When the gas-phase reaction Pd(tfac)2 → Pd(tfac) + tfac (tfac: trifluoroacetylacetonato) is calculated with a collision-limit estimate on ωB97M(2)//PBE0-D3(BJ) (remark: not checked against measurements), the upper-bound log10 k(p→∞) at 200 °C, with k in s⁻¹ is -17.4, the upper-bound log10 k(p→∞) at 300 °C, with k in s⁻¹ is -10.4 and the upper-bound log10 k(p→∞) at 400 °C, with k in s⁻¹ is -5.6.

We ran a collision-limit estimate on ωB97M(2)//PBE0-D3(BJ) on the gas-phase reaction WF5(NMe2) → WF5 + NMe2 (remark: not checked against measurements) and found that its upper-bound log10 k(p→∞) at 200 °C, with k in s⁻¹ is -14.1, its upper-bound log10 k(p→∞) at 300 °C, with k in s⁻¹ is -8.2 and its upper-bound log10 k(p→∞) at 400 °C, with k in s⁻¹ is -4.0.

When the gas-phase reaction NbO(NH2)3 → NbO(NH2)2 + NH2 is calculated with a collision-limit estimate on ωB97M(2)//PBE0-D3(BJ) (remark: not checked against measurements), the upper-bound log10 k(p→∞) at 200 °C, with k in s⁻¹ is -25.4, the upper-bound log10 k(p→∞) at 300 °C, with k in s⁻¹ is -17.9 and the upper-bound log10 k(p→∞) at 400 °C, with k in s⁻¹ is -12.6.

We ran a collision-limit estimate on ωB97M-V//PBE0-D3(BJ) on the gas-phase reaction In(NCO)3 → In(NCO)2 + NCO (remark: not checked against measurements) and found that its upper-bound log10 k(p→∞) at 200 °C, with k in s⁻¹ is -19.4, its upper-bound log10 k(p→∞) at 300 °C, with k in s⁻¹ is -12.7 and its upper-bound log10 k(p→∞) at 400 °C, with k in s⁻¹ is -8.0.

When the gas-phase reaction AuCl(SMe2) → AuCl + Me2S is calculated with a collision-limit estimate on CCSD(T)//PBE0-D3(BJ) (remark: not checked against measurements), the upper-bound log10 k(p→∞) at 200 °C, with k in s⁻¹ is -5.9, the upper-bound log10 k(p→∞) at 300 °C, with k in s⁻¹ is -1.8 and the upper-bound log10 k(p→∞) at 400 °C, with k in s⁻¹ is 1.1.

When the gas-phase reaction YF2 → YF + F is calculated with a collision-limit estimate on ωB97M(2)//PBE0-D3(BJ) (remark: not checked against measurements), the upper-bound log10 k(p→∞) at 200 °C, with k in s⁻¹ is -51.6, the upper-bound log10 k(p→∞) at 300 °C, with k in s⁻¹ is -39.9 and the upper-bound log10 k(p→∞) at 400 °C, with k in s⁻¹ is -31.7.

When the gas-phase reaction SbCl2(SMe) → SbCl2 + SMe is calculated with a collision-limit estimate on ωB97M-V//PBE0-D3(BJ) (remark: not checked against measurements), the upper-bound log10 k(p→∞) at 200 °C, with k in s⁻¹ is -8.1, the upper-bound log10 k(p→∞) at 300 °C, with k in s⁻¹ is -3.4 and the upper-bound log10 k(p→∞) at 400 °C, with k in s⁻¹ is -0.2.

When the gas-phase reaction SeHBr → SeH + Br is calculated with a collision-limit estimate on ωB97M(2)//PBE0-D3(BJ) (remark: not checked against measurements), the upper-bound log10 k(p→∞) at 200 °C, with k in s⁻¹ is -7.5, the upper-bound log10 k(p→∞) at 300 °C, with k in s⁻¹ is -3.6 and the upper-bound log10 k(p→∞) at 400 °C, with k in s⁻¹ is -0.8.

We ran a collision-limit estimate on ωB97M-V//PBE0-D3(BJ) on the gas-phase reaction ScCl2(OMe) → ScCl2 + OMe (remark: not checked against measurements; unsure, as CCSD(T) disagrees) and found that its upper-bound log10 k(p→∞) at 200 °C, with k in s⁻¹ is -35.0, its upper-bound log10 k(p→∞) at 300 °C, with k in s⁻¹ is -25.8 and its upper-bound log10 k(p→∞) at 400 °C, with k in s⁻¹ is -19.4.

When the gas-phase reaction SiCl(OMe)3 → SiCl(OMe)2 + OMe is calculated with a collision-limit estimate on CCSD(T)//PBE0-D3(BJ) (remark: not checked against measurements), the upper-bound log10 k(p→∞) at 200 °C, with k in s⁻¹ is -37.5, the upper-bound log10 k(p→∞) at 300 °C, with k in s⁻¹ is -27.6 and the upper-bound log10 k(p→∞) at 400 °C, with k in s⁻¹ is -20.5.

We ran a collision-limit estimate on ωB97M(2)//PBE0-D3(BJ) on the gas-phase reaction ZnMe(NiPr2) → ZnMe + NiPr2 (remark: not checked against measurements) and found that its upper-bound log10 k(p→∞) at 200 °C, with k in s⁻¹ is -16.0, its upper-bound log10 k(p→∞) at 300 °C, with k in s⁻¹ is -9.9 and its upper-bound log10 k(p→∞) at 400 °C, with k in s⁻¹ is -5.7.

We ran a collision-limit estimate on CCSD(T)//PBE0-D3(BJ) on the gas-phase reaction SnMe2(NH2)2 → SnMe(NH2)2 + Me (remark: not checked against measurements) and found that its upper-bound log10 k(p→∞) at 200 °C, with k in s⁻¹ is -12.3, its upper-bound log10 k(p→∞) at 300 °C, with k in s⁻¹ is -6.9 and its upper-bound log10 k(p→∞) at 400 °C, with k in s⁻¹ is -3.1.

When the gas-phase reaction YCp2Et → YCp2 + Et is calculated with a collision-limit estimate on PBE0-D3(BJ) (remark: not checked against measurements), the upper-bound log10 k(p→∞) at 200 °C, with k in s⁻¹ is -9.8, the upper-bound log10 k(p→∞) at 300 °C, with k in s⁻¹ is -4.7 and the upper-bound log10 k(p→∞) at 400 °C, with k in s⁻¹ is -1.1.

When the gas-phase reaction Li(allyl) → Li + allyl is calculated with a collision-limit estimate on ωB97M-V//PBE0-D3(BJ) (remark: not checked against measurements), the upper-bound log10 k(p→∞) at 200 °C, with k in s⁻¹ is -7.7, the upper-bound log10 k(p→∞) at 300 °C, with k in s⁻¹ is -3.5 and the upper-bound log10 k(p→∞) at 400 °C, with k in s⁻¹ is -0.6.

When the gas-phase reaction PbI3 → PbI2 + I is calculated with a collision-limit estimate on ωB97M(2)//PBE0-D3(BJ) (remark: not checked against measurements), the upper-bound log10 k(p→∞) at 200 °C, with k in s⁻¹ is 10.4, the upper-bound log10 k(p→∞) at 300 °C, with k in s⁻¹ is 11.4 and the upper-bound log10 k(p→∞) at 400 °C, with k in s⁻¹ is 12.1.

We ran a collision-limit estimate on ωB97M(2)//PBE0-D3(BJ) on the gas-phase reaction InCl3(OH2) → InCl3 + H2O (remark: not checked against measurements) and found that its upper-bound log10 k(p→∞) at 200 °C, with k in s⁻¹ is 7.7, its upper-bound log10 k(p→∞) at 300 °C, with k in s⁻¹ is 9.2 and its upper-bound log10 k(p→∞) at 400 °C, with k in s⁻¹ is 10.2.

When the gas-phase reaction Si(NMe2)3(NEt2) → Si(NMe2)3 + NEt2 is calculated with a collision-limit estimate on PBE0-D3(BJ) (remark: not checked against measurements), the upper-bound log10 k(p→∞) at 200 °C, with k in s⁻¹ is -20.9, the upper-bound log10 k(p→∞) at 300 °C, with k in s⁻¹ is -13.6 and the upper-bound log10 k(p→∞) at 400 °C, with k in s⁻¹ is -8.4.

When the gas-phase reaction SeMeCl → SeMe + Cl is calculated with a collision-limit estimate on r2SCAN-D4//PBE0-D3(BJ) (remark: not checked against measurements), the upper-bound log10 k(p→∞) at 200 °C, with k in s⁻¹ is -12.7, the upper-bound log10 k(p→∞) at 300 °C, with k in s⁻¹ is -7.7 and the upper-bound log10 k(p→∞) at 400 °C, with k in s⁻¹ is -4.2.

We ran a collision-limit estimate on PBE0-D3(BJ) on the gas-phase reaction Zn(acac)2(PMe3) → Zn(acac)2 + PMe3 (acac: acetylacetonato) (remark: not checked against measurements; at the collision or kT/h limit) and found that its upper-bound log10 k(p→∞) at 300 °C, with k in s⁻¹ is 13.1.

We ran a collision-limit estimate on r2SCAN-D4//PBE0-D3(BJ) on the gas-phase reaction Ti(NMe2)3(OiPr) → Ti(NMe2)3 + OiPr (remark: not checked against measurements) and found that its upper-bound log10 k(p→∞) at 200 °C, with k in s⁻¹ is -29.5, its upper-bound log10 k(p→∞) at 300 °C, with k in s⁻¹ is -20.9 and its upper-bound log10 k(p→∞) at 400 °C, with k in s⁻¹ is -14.9.

We ran a collision-limit estimate on r2SCAN-D4//PBE0-D3(BJ) on the gas-phase reaction BMe2(acac) → BMe2 + acac (acac: acetylacetonato) (remark: not checked against measurements) and found that its upper-bound log10 k(p→∞) at 200 °C, with k in s⁻¹ is -36.1, its upper-bound log10 k(p→∞) at 300 °C, with k in s⁻¹ is -26.0 and its upper-bound log10 k(p→∞) at 400 °C, with k in s⁻¹ is -19.0.

When the gas-phase reaction Fe(C6H6)(dmbd) → Fe(dmbd) + C6H6 (dmbd: 2,3-dimethylbutadiene) is calculated with a collision-limit estimate on ωB97M-V//PBE0-D3(BJ) (remark: not checked against measurements; unsure, as CCSD(T) disagrees), the upper-bound log10 k(p→∞) at 200 °C, with k in s⁻¹ is 0.7, the upper-bound log10 k(p→∞) at 300 °C, with k in s⁻¹ is 4.1 and the upper-bound log10 k(p→∞) at 400 °C, with k in s⁻¹ is 6.6.

We ran a collision-limit estimate on ωB97M-V//PBE0-D3(BJ) on the gas-phase reaction ReCl(CO)5 → Re(CO)5 + Cl (remark: not checked against measurements) and found that its upper-bound log10 k(p→∞) at 200 °C, with k in s⁻¹ is -23.1, its upper-bound log10 k(p→∞) at 300 °C, with k in s⁻¹ is -16.1 and its upper-bound log10 k(p→∞) at 400 °C, with k in s⁻¹ is -11.2.

When the gas-phase reaction WO(NMe2)4 → WO(NMe2)3 + NMe2 is calculated with a collision-limit estimate on r2SCAN-D4//PBE0-D3(BJ) (remark: not checked against measurements), the upper-bound log10 k(p→∞) at 200 °C, with k in s⁻¹ is -3.1, the upper-bound log10 k(p→∞) at 300 °C, with k in s⁻¹ is 0.9 and the upper-bound log10 k(p→∞) at 400 °C, with k in s⁻¹ is 3.8.